Within HSE06//r2SCAN+rVV10, a rearranged form of amorphous SiO2 with free OH, after adsorbing 4.1 HF per nm² (1.45 nm² cell) (remark: a rebuilt layer, which a real surface needn't reach; one patch of a glass that a learned potential made) is found to have a LUMO level of the upper half of the slab relative to vacuum of -1.47 eV.

An In atom (bonded to 6 O; 3.80 Å from the defect) at an O vacancy with one H 5.5 Å away (charge +1; as H on metal; the missing O was bonded to 1 In and 2 Ga; the metals nearest to the vacant site are Ga at 1.8 Å, Ga at 2.1 Å, In at 2.3 Å, Ga at 2.8 Å and Ga at 3.3 Å) in amorphous In-Ga-Zn oxide (In:Ga:Zn = 2:3:1) was studied in DFT (r2SCAN) (remark: such values missed their lab check, which had only other elements; a learned potential made the glass), where its ¹¹⁵In quadrupolar coupling constant C_Q equals 93 MHz and its electric field gradient asymmetry parameter equals 0.35.

The etch step (*Si)2(*SiBr)SiBr + H(g) → (*Si)(*SiBr)SiHBr + *Si• (H• breaking the Si-Si back bond) on Si(100)-(2×1):Br with one Br on each dimer atom (1.18 nm² cell) was studied in r2SCAN+rVV10 (remark: the saddle may be that of another motion), where its Si-H separation at the saddle point (bond formed in the reaction) equals 3.58 Å, its Si–Si distance at the saddle point, bond broken by the reaction equals 2.35 Å and its lower bound for the TS imaginary mode (magnitude) equals 200 cm⁻¹.

Substitutional tantalum on the hafnium site next to substitutional carbon on the oxygen site in orthorhombic HfO2 [Pca2_1, No. 29] (in its lowest form at each charge) was studied in hybrid DFT (HSE06) (remark: its two charges lie on unlike sites or axes; not checked against measurements), where its (-/3-) level relative to the valence band maximum equals 5.36 eV, its pressure coefficient of the (-1/-3) transition level relative to the valence band maximum equals 23 meV/GPa and its pressure coefficient of EC − ε(-1/-3) equals -14 meV/GPa.

An O atom (bonded to 1 In and 2 Ga; 3.68 Å from the defect) at interstitial H (charge -1; as a hydroxyl; nearest metals Ga at 2.3 Å, Ga at 2.6 Å, In at 2.7 Å, Ga at 2.8 Å and Ga at 3.1 Å) in a-In-Ga-O (cation ratio In:Ga = 1:5) was studied in LAK on r2SCAN geometries (remark: such values missed their lab check; a learned potential made the glass; metals trap two of the electrons, and in HSE06 such forms are almost never as stable as charge +1), where its nuclear quadrupole coupling constant C_Q of ¹⁷O equals 4.57 MHz.

Within ωB97M-V//ωB97X-D3(BJ), gaseous Zr(OMe)3(PH3) (name: trimethoxo(phosphine)zirconium) (remark: not checked against measurements) is found to have an AEA to a weakly bound anionic complex of fragments of 0.28 eV.

an O vacancy near the interface of amorphous La2O3 on amorphous SiO2 (6.1 Å into the amorphous La2O3 from interface 1, at a site bonded to 4 La) was studied in DFT (r2SCAN) (remark: one site in one model; shallow levels aren't counted; a nearby site is lower; a lower state of another sort isn't counted; includes a wider rearrangement of the stack; a lower structure may be missing), where its q(EF = E_VBM), a-La2O3 equals 2 e and its charge state of lowest formation energy at the conduction band minimum of amorphous La2O3 equals -1 e.

Within PBEsol on r2SCAN geometries, substitutional Sb on the W site in amorphous W36Si14N50 (mean over sites) (remark: not checked against measurements; a learned potential made the glass; the glass settled further at some sites) is found to have an energy of substitution with Sb and W chemical potentials taken from the bulk elements of 2.07 eV.

Within DFT (r2SCAN), an interstitial hydrogen atom next to a beryllium vacancy in wurtzite BeO (charge 0, C1 symmetry, atom: the defect's H, with 1 O as neighbours) is found to have a d(H···O) to the closest acceptor that O–H points towards of 2.04 Å, an O···O distance to the nearest acceptor that the O–H bond points toward of 2.81 Å and an angle at H between the donor O and the nearest acceptor (O) that the O-H group faces of 133 degrees.

a bilayer of α-In2Se3-type Al2Se3 (fourfold side down) sliding from AbBcA BaAcB to AbBcA CbBaC stacking (sites lettered from the bottom, anions in capitals) was studied in HSE06-D3(BJ) on r2SCAN+rVV10 geometries (remark: not checked against measurements), where its change in the vacuum-to-vacuum electric potential difference, top minus bottom equals -7.7 mV and its out-of-plane 2D switchable polarisation (magnitude of ΔPz/2) equals 0.034 pC/m.

Within r2SCAN-D4//ωB97X-D3(BJ), the gas-phase dissociative electron attachment e⁻ + Mo(C2Me2)(CO)5 → Mo(CO)5⁻ + MeC≡CMe (C2Me2: 2-butyne) (remark: not checked against measurements) is found to have a thermochemical onset at 0 K of -1.01 eV.

Rh in place of one Si atom 2.7 Å below the Si-terminated IrSi(011) surface (axes b < a < c) was studied in RPBE on rescaled rev-vdW-DF2 geometries (remark: the same calculation in rev-vdW-DF2 missed its lab check on pure metals; a whole plane shifted sideways, so it may depend on the slab's size), where its Rh-for-Si substitution energy vs. solid rhodium and silicon equals 3.20 eV.

Within PBE0-D3(BJ)/SMD//B3LYP-D4, the aqueous cleavage of the B-N bond of B(NH2)2-NHB(NH2)2 (a cluster model of boron nitride) by HF (3 further explicit waters, etchant at 1 mol/L, associative path) (remark: this method missed its lab check) is found to have a Gibbs energy ΔG of the post-reactive complex relative to the reactants at infinite separation (25 °C) of -48.5 kJ/mol.

S on C's site next to vanadium (V, which isn't a vacancy) on Si's site in 4H-SiC [P63mc] (4H polytype, charge 0, spin 3/2, on the quasi-cubic site of C and the quasi-cubic site of Si, about Cs symmetry, nucleus: V with 4 C at 2.02 to 2.49 Å and 1 S at 2.30 Å, part of the defect and with the most spin) was studied in PBEsol on HSE06 geometries (remark: not checked against measurements; the sign means little, as η is near 1), where its vanadium-51 quadrupolar coupling CQ equals 6.45 MHz.

Within optB88-vdW//rev-vdW-DF2, the SiH2Cl2* → SiH2Cl* + Cl* step on Si-terminated Mo3Si(110) at a N(CH3)2 precoverage of 3.7 nm⁻² (1.35 nm² cell) (remark: not checked against measurements; the layer rearranges into a higher form than its reference, and a lower one may exist; the search may have missed a lower arrangement of the layer) is found to have a ΔE_rxn (species adsorbed separately) of -0.05 eV.

Within r2SCAN+rVV10//rev-vdW-DF2, Al(CH2CHCH2)I adspecies on the Al termination of NiAl(100) (remark: the same calculation in rev-vdW-DF2 missed its lab check) is found to have an energy of formation from Al(s), CH4(g), HI(g) and H2(g) of 0.06 eV.

gaseous Hf(NMe2)3(OAc)⁺ (doublet, cation of: (acetato)tris(dimethylamido)hafnium) was studied in ωB97X-D3(BJ), where its energy of zero-point vibrations equals 8.081 eV.

polar orthorhombic (Pca21) HfO2 with Se on 3.12% of the anion sites (stress-free, Hf32O62Se2 cell, single domain, axis 1 the long one and 3 along the polarization as counted from fluorite) was studied in hybrid DFT (HSE06) (remark: not checked against measurements), where its elastic constant C11 equals 361 GPa, its elastic constant C22 equals 368 GPa, its elastic constant C33 equals 365 GPa, its elastic constant C23 equals 126 GPa, its elastic constant C13 equals 102 GPa and its elastic constant C12 equals 152 GPa.

the gas-phase dissociation MnEt(CO)5⁺ → MnEt(CO)4⁺ + CO was studied in ωB97M-V//ωB97X-D3(BJ) (remark: not checked against measurements; far from the other functionals; the double hybrid and the other functionals disagree), where its reaction energy for dissociation at 0 K equals 0.49 eV.

Within HSE06 ΔSCF, an O atom (bonded to 1 Ga at 1.88 Å and 3 Zn at 2.02 to 2.17 Å; 5.0 Å from the defect's centre; 5.8 Å into the amorphous InGaZn4O7 from the other interface) at an O vacancy (charge 0; 5.5 Å into the amorphous InGaZn4O7 from the interface) in a stack of amorphous InGaZn4O7 with an amorphous HfO2 overlayer (remark: atoms' shifts narrowly missed their lab check; one small model of the interface) is found to have an O 1s chemical shift from the average binding energy in the bulk-like region of the amorphous InGaZn4O7 in the absence of the defect of 0.14 eV.

Within HSE06 on r2SCAN geometries, a Ga atom (neighbours O at 1.83, 1.84, 1.89 and 1.92 Å; nearest metal In at 3.09 Å; 4.25 Å from the defect) at an O vacancy with one H 4.1 Å away (charge 0; as H on metal; the missing O was bonded to 1 In and 2 Ga; the metals nearest to the vacant site are In at 1.7 Å, Ga at 2.3 Å, Zn at 2.3 Å, Zn at 3.8 Å and Ga at 3.8 Å) in underdense amorphous InGaZnO4 of density 4.75 g/cm³ (remark: not checked against measurements; a learned potential made the glass; this method's Ga and In couplings were 30 to 70% too small in two measured radicals; the isotropic part lacks core polarization; this form is never the stable one in HSE06) is found to have an A_iso(⁶⁹Ga) of 44.5 MHz, a smallest-magnitude principal value of the ⁶⁹Ga hyperfine tensor of 41.7 MHz, a ⁶⁹Ga hyperfine coupling Ayy (intermediate-magnitude principal value) of 41.9 MHz and a largest-magnitude principal component of the gallium-69 hyperfine interaction of 49.8 MHz.

the reaction HCOOH* → HCO* + OH* on Ru(10-15) precovered with 8.9 CO per nm² (1.35 nm² cell) was studied in r2SCAN+rVV10//rev-vdW-DF2 (remark: the same calculation in rev-vdW-DF2 missed its lab check on clean surfaces' barriers; the layer rearranges into a higher form than its reference, and a lower one may exist; the barrier may be too high, as the path starts above the reactants' lowest state; the search may have missed a lower arrangement of the layer), where its forward barrier Ea,fwd, referenced to the adsorbed reactant equals 1.05 eV and its activation energy of the reverse reaction from the separately adsorbed products equals 1.55 eV.

Within r2SCAN+rVV10, a surface Si atom (bonded to 3 N, and to C of the adsorbate; 0.2 Å below the adsorbate-free surface's top heavy atom; one of 2 alike) beside reacted AlMe2(OiPr) (split into Al (on N), 2 × CH3 (on Si) and C3H7O (on Si)) on bare β-Si3N4(0001) (coverage 0.67 per nm²) (remark: the surface is metastable, as it has a lower form; other products may be lower) is found to have a length of the shortest silicon–nitrogen bond of 1.72 Å, a longest Si–N bond of 1.79 Å and a Si–C bond length to the adsorbate of 1.87 Å.

Within hybrid DFT (HSE06), a Si dangling bond (backed by three C) with As in place of the Si near the interface of nitrided SiO2 on the polar faces of 4H-SiC (0.7 Å into the 4H-SiC from interface 1, the Si face, (0001), of 4H-SiC against nitrided SiO2) (remark: one site in one model) is found to have a net spin magnetic moment in charge state +2 of 0.00 μ_B, a nearest-neighbour distance of the As atom (As–C), q = +2 of 1.862 Å and an atomic charge of As in the intrinsic atomic orbital basis, charge state +2 of 1.20 e.